Calculated properties

Ge2SbGaTe5 (P3m1), Mg substituting for Ga, 1 in 4 by PET-OMat-S (machine-learned potential) (remark: doubtful: it includes the strain energy of another functional's geometry) → substitutional energy -1.09 eV
A-type lanthanum oxide, under +1.5% of biaxial strain in the (0001) plane by HSE03 → calculated largest spacing between adjacent energy levels near the Fermi level 4.883 eV, calculated HOMO-LUMO gap 4.883 eV; vs experimental value: unstrained La2O3 (P-3m1): band gap 6.0 eV
In3AlGa2S3Se3 (Cm), sheet, 1 layer by PBE+D3(BJ) → avg. NN distance rNN 2.491 Å, thickness between the outermost atoms 5.049 Å, length of lattice vector a 6.568 Å
tetragonal C2Ge5Si (P-42m), Al dopant on a Ge site (AlGe) (next to 4 Ge), 1 in 20 by PBE → length of lattice vector a 5.089 Å, c 5.327 Å, average distance from the impurity site to the 4 nearest atoms 2.404 Å, relative variation of the volume per atom 0.029 %